Computed values

[r2SCAN+rVV10] bare (110) face of tungsten, reaction SiH3(NSi2H6) → SiH2(NSi2H6)* + H* at a full inhibitor layer of butanethiol (bound by BuSH → C4H9S* + ½ H2; 6.1 per nm²), less one molecule per cell,, slab cell with a surface area of 1.48 nm² (remark: other bonds change too; the reference layer relaxed to a lower form): reacting Si-H distance at the transition state = 1.91 Å, reacting Si-W distance at the transition state = 2.55 Å, reacting H-W distance at the transition state = 2.45 Å
[rev-vdW-DF2//r2SCAN+rVV10] bare (111) face of copper, reaction [C4H9S]* + HfCp(OMe)3 → OMe* + [C4H9S]Hf(C5H5)(OMe)2 (HfCp(OMe)3 = (cyclopentadienyl)trimethoxohafnium) at a full inhibitor layer of butanethiol (bound by BuSH → C4H9S* + ½ H2; 6.1 per nm²), slab cell with a surface area of 1.48 nm² (remark: not checked against measurements; a surface atom is drawn up, over an unknown barrier; an inhibitor lifts off the surface, over an unknown barrier; from a constrained structure, not a true saddle): transition-state energy (relative to the separated reactants) = 3.37 eV, activation barrier (from the adsorbed state) = 3.76 eV
[optB88-vdW//r2SCAN+rVV10] amorphous Al₂O₃ surface with an OH density of 7.2 nm⁻², reaction O-[C5H10F3Si]* + MoO2Cl2 → O-MoO2Cl* + [C5H10F3Si]Cl at a full inhibitor layer of (dimethylamino)dimethyl(3,3,3-trifluoropropyl)silane (bound by SiMe2(C2H4CF3)(NMe2) + H* → SiC5H10F3* + C2H7N; 1.8 per nm²), less one molecule per cell,, slab cell with a surface area of 1.11 nm² (remark: not checked against measurements; one patch of a glass that a learned potential made; the slab has a lower form): transition-state energy (relative to the separated reactants) = 0.08 eV, activation barrier (from the adsorbed state) = 1.61 eV, reaction energy (from the separated reactants to the adsorbed products) = -1.07 eV, reaction energy (from the separated reactants to the separated products) = -0.23 eV
[r2SCAN+rVV10] amorphous WO3 with 4.1 OH per nm² (a model of tungsten's native oxide), carrying the product of Mo(PhEt)2 → Mo(PhEt)* + PhEt, reaction Mo(PhEt)* + H2 → MoH(PhEt)* + H* (with that H on an atom that held the fragment), slab cell with a surface area of 1.46 nm² (remark: one patch of a glass that a learned potential made; the path runs on past a lower product; the precursor's own reaction is doubtful): length of the new H-O bond in the product = 0.98 Å, length of the new Mo-H bond in the product = 1.67 Å
[r2SCAN+rVV10] bare (111) face of platinum, reaction C5H4N* + H2 → pyridine + H* at a full inhibitor layer of pyridine (bound by pyridine → C5H4N* + ½ H2; 4.2 per nm²), slab cell with a surface area of 1.67 nm² (remark: this method missed its lab check on layers' densities and losses): activation barrier (from the adsorbed state) = 0.37 eV, transition-state energy (relative to the separated reactants) = 0.32 eV, largest barrier from a minimum on the path itself = 0.62 eV, reaction energy (from the separated reactants to the adsorbed products) = -0.38 eV, reaction energy (from the separated reactants to the separated products) = 0.77 eV, reaction energy (from the separated reactants to the separated products, with the surface annealed) = 0.66 eV
[r2SCAN+rVV10] TiN(111), with a full layer of O in the places of the next N, and H on one O in three, carrying the product of Ru(chd)(CO)3 → Ru(chd)(CO)2* + CO, reaction Ru(chd)(CO)2* + H2 → RuH(CO)2(chd·H)* (and then RuC8H10O2 leaves to the gas), slab cell with a surface area of 0.93 nm² (remark: not checked against measurements): reaction energy (from the separated reactants to the adsorbed products) = -0.49 eV, reaction energy (from the separated reactants to the separated products) = 0.50 eV, desorption energy of the gaseous product = 0.98 eV
[HSE06-D3(BJ)//r2SCAN+rVV10] hydrogen-passivated Si₀.₅Ge₀.₅(100)-(2×1) surface with a single H on every dimer atom, reaction Si-H* + MoCl5 → Si-Cl* + MoHCl4, slab cell with a surface area of 1.22 nm² (remark: not checked against measurements; one random arrangement of the alloy): reaction energy (from the separated reactants to the adsorbed products) = -1.24 eV, reaction energy (from the separated reactants to the separated products) = -0.38 eV, desorption energy of the gaseous product = 0.86 eV
[ωB97M-V//r2SCAN+rVV10] HfO₂ (amorphous, 6.7 surface F per nm²), reaction HfCl4 → HfCl3* + Cl*, slab cell with a surface area of 1.19 nm² (remark: r2SCAN+rVV10 missed its lab check on barriers; a lower path may exist; an unconfirmed saddle; includes a rearrangement of the surface; one patch of a glass that a learned potential made; the saddle may be that of another motion; the slab has a lower form): activation barrier (from the adsorbed state) = 0.55 eV
[transition-state theory on rev-vdW-DF2//r2SCAN+rVV10] disordered RuO₂ layer on Ru(0001), with 3.8 OH per nm² (a model of ruthenium's native oxide), reaction O-H* + Ti(NMe2)4 → O-Ti(NMe2)3* + HNMe2 (Ti(NMe2)4 = tetrakis(dimethylamido)titanium), 1.57 nm² supercell, gas pressure 10 Pa (remark: this method missed its lab check on sticking probabilities; a structure isn't fully relaxed; its electronic state is in doubt; one patch of a glass that a learned potential made): log10 of the reverse rate constant in s⁻¹ (250 °C) = 6.3, log10 of the reaction probability per collision (250 °C) = 0.0
[RPBE//r2SCAN+rVV10] bare Co(0001), (1-ethyl-1,4-cyclohexadiene)(ethylbenzene)ruthenium adsorbed, 1.47 nm² cell (remark: not checked against measurements; the adsorbed molecule has a nearly broken bond): molecular adsorption energy (negative if bound) = 1.28 eV
[rev-vdW-DF2//r2SCAN+rVV10] dimerized Ge(100)-(2×1) surface saturated with one H atom per dimer atom, reaction Ge-H* + MoF6 → Ge-F* + MoHF5, slab cell with a surface area of 1.28 nm² (remark: not checked against measurements): reaction energy (from the separated reactants to the adsorbed products) = 0.25 eV, reaction energy (from the separated reactants to the separated products) = 0.90 eV, desorption energy of the gaseous product = 0.65 eV
[transition-state theory on rev-vdW-DF2//r2SCAN+rVV10] bare cubic TaN(100), distorted, reaction [C6H5N]H* + MoO2Cl2 → [C6H5N]MoO2Cl* + HCl at a full inhibitor layer of aniline (bound by aniline → C6H6N* + ½ H2; 3.9 per nm²), 1.54 nm² cell, gas at 10 Pa (remark: not checked against measurements; from a constrained structure, not a true saddle; its electronic state is in doubt; the adsorbed precursor is ionized, so this holds only at about one per cell; the ideal slab's distortion is peculiar to this cell; with estimated vibrations): log10 of the rate constant of the reaction from the adsorbed state in s⁻¹ (400 °C) = -10.3